Simulation summary

We ran binary-encounter-Bethe (BEB) theory on G0W0 levels//ωB97X-D3(BJ) on gaseous Ir(EtCp)2 (name: bis(ethylcyclopentadienyl)iridium) (remark: not checked against measurements) and found that its electron-impact ionization rate coefficient (Maxwellian electrons, kT = 2 eV) is 4.7e-15 m³/s, its electron-impact ionization rate coefficient (Maxwellian electrons, kT = 3 eV) is 2.1e-14 m³/s, its electron-impact ionization rate coefficient (Maxwellian electrons, kT = 5 eV) is 9.1e-14 m³/s and its electron-impact ionization rate coefficient (Maxwellian electrons, kT = 10 eV) is 3.8e-13 m³/s. When gaseous Y(SMe)3 (name: tris(methanethiolato)yttrium) is calculated with binary-encounter-Bethe (BEB) theory on G0W0 levels//ωB97X-D3(BJ) (remark: not checked against measurements), the electron-impact ionization rate coefficient (Maxwellian electrons, kT = 2 eV) is 1.5e-15 m³/s, the electron-impact ionization rate coefficient (Maxwellian electrons, kT = 3 eV) is 9.9e-15 m³/s, the electron-impact ionization rate coefficient (Maxwellian electrons, kT = 5 eV) is 5.3e-14 m³/s and the electron-impact ionization rate coefficient (Maxwellian electrons, kT = 10 eV) is 2.3e-13 m³/s. We ran binary-encounter-Bethe (BEB) theory on G0W0 levels//ωB97X-D3(BJ) on gaseous NEt2 (name: diethylaminyl radical) (remark: not checked against measurements) and found that its electron-impact ionization rate coefficient (Maxwellian electrons, kT = 2 eV) is 2.5e-16 m³/s, its electron-impact ionization rate coefficient (Maxwellian electrons, kT = 3 eV) is 2.3e-15 m³/s, its electron-impact ionization rate coefficient (Maxwellian electrons, kT = 5 eV) is 1.6e-14 m³/s and its electron-impact ionization rate coefficient (Maxwellian electrons, kT = 10 eV) is 9.1e-14 m³/s. When gaseous HfF2(NMe2)2 (name: bis(dimethylamido)difluorohafnium) is calculated with binary-encounter-Bethe (BEB) theory on G0W0 levels//ωB97X-D3(BJ) (remark: not checked against measurements), the electron-impact ionization rate coefficient (Maxwellian electrons, kT = 2 eV) is 5.7e-16 m³/s, the electron-impact ionization rate coefficient (Maxwellian electrons, kT = 3 eV) is 4.3e-15 m³/s, the electron-impact ionization rate coefficient (Maxwellian electrons, kT = 5 eV) is 2.8e-14 m³/s and the electron-impact ionization rate coefficient (Maxwellian electrons, kT = 10 eV) is 1.5e-13 m³/s. We ran binary-encounter-Bethe (BEB) theory on G0W0 levels//ωB97X-D3(BJ) on gaseous SiMe(OSiH3) (name: methyl(siloxo)silicon) (remark: not checked against measurements) and found that its electron-impact ionization rate coefficient (Maxwellian electrons, kT = 2 eV) is 4.6e-16 m³/s, its electron-impact ionization rate coefficient (Maxwellian electrons, kT = 3 eV) is 3.2e-15 m³/s, its electron-impact ionization rate coefficient (Maxwellian electrons, kT = 5 eV) is 1.9e-14 m³/s and its electron-impact ionization rate coefficient (Maxwellian electrons, kT = 10 eV) is 9.3e-14 m³/s. When gaseous CoCp(PF3) (name: (cyclopentadienyl)(trifluorophosphine)cobalt) is calculated with binary-encounter-Bethe (BEB) theory on Hartree-Fock orbitals with an ωB97M-V threshold (remark: not checked against measurements), the electron-impact ionization rate coefficient (Maxwellian electrons, kT = 2 eV) is 7.3e-16 m³/s, the electron-impact ionization rate coefficient (Maxwellian electrons, kT = 3 eV) is 4.4e-15 m³/s, the electron-impact ionization rate coefficient (Maxwellian electrons, kT = 5 eV) is 2.3e-14 m³/s and the electron-impact ionization rate coefficient (Maxwellian electrons, kT = 10 eV) is 1.1e-13 m³/s. We ran binary-encounter-Bethe (BEB) theory on G0W0 levels//ωB97X-D3(BJ) on gaseous CoO(OH) (name: hydroxooxocobalt) (remark: not checked against measurements) and found that its electron-impact ionization rate coefficient (Maxwellian electrons, kT = 2 eV) is 1.1e-16 m³/s, its electron-impact ionization rate coefficient (Maxwellian electrons, kT = 3 eV) is 1.1e-15 m³/s, its electron-impact ionization rate coefficient (Maxwellian electrons, kT = 5 eV) is 7.7e-15 m³/s and its electron-impact ionization rate coefficient (Maxwellian electrons, kT = 10 eV) is 4.3e-14 m³/s. We ran binary-encounter-Bethe (BEB) theory on G0W0 levels//ωB97X-D3(BJ) on gaseous GeHI3 (name: triiodogermane) (remark: not checked against measurements) and found that its electron-impact ionization rate coefficient (Maxwellian electrons, kT = 2 eV) is 1.1e-15 m³/s, its electron-impact ionization rate coefficient (Maxwellian electrons, kT = 3 eV) is 7.7e-15 m³/s, its electron-impact ionization rate coefficient (Maxwellian electrons, kT = 5 eV) is 4.3e-14 m³/s and its electron-impact ionization rate coefficient (Maxwellian electrons, kT = 10 eV) is 1.9e-13 m³/s. When gaseous GaF (name: gallium monofluoride) is calculated with binary-encounter-Bethe (BEB) theory on G0W0 levels//ωB97X-D3(BJ) (remark: not checked against measurements), the electron-impact ionization rate coefficient (Maxwellian electrons, kT = 2 eV) is 9e-17 m³/s, the electron-impact ionization rate coefficient (Maxwellian electrons, kT = 3 eV) is 7.7e-16 m³/s, the electron-impact ionization rate coefficient (Maxwellian electrons, kT = 5 eV) is 5.1e-15 m³/s and the electron-impact ionization rate coefficient (Maxwellian electrons, kT = 10 eV) is 2.7e-14 m³/s. We ran binary-encounter-Bethe (BEB) theory on G0W0 levels//ωB97X-D3(BJ) on gaseous GeMe3(NSi2H6) (name: (disilylamino)trimethylgermane) (remark: not checked against measurements) and found that its electron-impact ionization rate coefficient (Maxwellian electrons, kT = 2 eV) is 5.3e-16 m³/s, its electron-impact ionization rate coefficient (Maxwellian electrons, kT = 3 eV) is 4.7e-15 m³/s, its electron-impact ionization rate coefficient (Maxwellian electrons, kT = 5 eV) is 3.3e-14 m³/s and its electron-impact ionization rate coefficient (Maxwellian electrons, kT = 10 eV) is 1.7e-13 m³/s. We ran binary-encounter-Bethe (BEB) theory on G0W0 levels//ωB97X-D3(BJ) on gaseous GaMe(NH2)2 (name: diamido(methyl)gallium) (remark: not checked against measurements) and found that its electron-impact ionization rate coefficient (Maxwellian electrons, kT = 2 eV) is 3.8e-16 m³/s, its electron-impact ionization rate coefficient (Maxwellian electrons, kT = 3 eV) is 2.8e-15 m³/s, its electron-impact ionization rate coefficient (Maxwellian electrons, kT = 5 eV) is 1.7e-14 m³/s and its electron-impact ionization rate coefficient (Maxwellian electrons, kT = 10 eV) is 8.5e-14 m³/s. When gaseous Si(NEt2)(OMe)3 (name: (diethylamino)trimethoxysilane) is calculated with binary-encounter-Bethe (BEB) theory on G0W0 levels//ωB97X-D3(BJ) (remark: not checked against measurements), the electron-impact ionization rate coefficient (Maxwellian electrons, kT = 2 eV) is 6.1e-16 m³/s, the electron-impact ionization rate coefficient (Maxwellian electrons, kT = 3 eV) is 5.2e-15 m³/s, the electron-impact ionization rate coefficient (Maxwellian electrons, kT = 5 eV) is 3.6e-14 m³/s and the electron-impact ionization rate coefficient (Maxwellian electrons, kT = 10 eV) is 2e-13 m³/s. We ran binary-encounter-Bethe (BEB) theory on G0W0 levels//ωB97X-D3(BJ) on gaseous W(CO)5(PH3) (name: pentacarbonyl(phosphine)tungsten) (remark: not checked against measurements) and found that its electron-impact ionization rate coefficient (Maxwellian electrons, kT = 2 eV) is 1.4e-15 m³/s, its electron-impact ionization rate coefficient (Maxwellian electrons, kT = 3 eV) is 7.7e-15 m³/s, its electron-impact ionization rate coefficient (Maxwellian electrons, kT = 5 eV) is 3.9e-14 m³/s and its electron-impact ionization rate coefficient (Maxwellian electrons, kT = 10 eV) is 1.8e-13 m³/s. We ran binary-encounter-Bethe (BEB) theory on G0W0 levels//ωB97X-D3(BJ) on gaseous HfCl2(OiPr) (name: dichloro(isopropoxo)hafnium) (remark: not checked against measurements) and found that its electron-impact ionization rate coefficient (Maxwellian electrons, kT = 2 eV) is 7.4e-16 m³/s, its electron-impact ionization rate coefficient (Maxwellian electrons, kT = 3 eV) is 5.1e-15 m³/s, its electron-impact ionization rate coefficient (Maxwellian electrons, kT = 5 eV) is 3.1e-14 m³/s and its electron-impact ionization rate coefficient (Maxwellian electrons, kT = 10 eV) is 1.6e-13 m³/s. We ran binary-encounter-Bethe (BEB) theory on G0W0 levels//ωB97X-D3(BJ) on gaseous La(OMe) (name: methoxolanthanum) (remark: not checked against measurements) and found that its electron-impact ionization rate coefficient (Maxwellian electrons, kT = 2 eV) is 6.7e-15 m³/s, its electron-impact ionization rate coefficient (Maxwellian electrons, kT = 3 eV) is 2.1e-14 m³/s, its electron-impact ionization rate coefficient (Maxwellian electrons, kT = 5 eV) is 6.2e-14 m³/s and its electron-impact ionization rate coefficient (Maxwellian electrons, kT = 10 eV) is 1.7e-13 m³/s. When gaseous MgCp(NHtBu) (name: (tert-butylamido)(cyclopentadienyl)magnesium) is calculated with binary-encounter-Bethe (BEB) theory on Hartree-Fock orbitals with an ωB97M-V threshold (remark: not checked against measurements), the electron-impact ionization rate coefficient (Maxwellian electrons, kT = 2 eV) is 1.2e-15 m³/s, the electron-impact ionization rate coefficient (Maxwellian electrons, kT = 3 eV) is 7.5e-15 m³/s, the electron-impact ionization rate coefficient (Maxwellian electrons, kT = 5 eV) is 4e-14 m³/s and the electron-impact ionization rate coefficient (Maxwellian electrons, kT = 10 eV) is 1.9e-13 m³/s.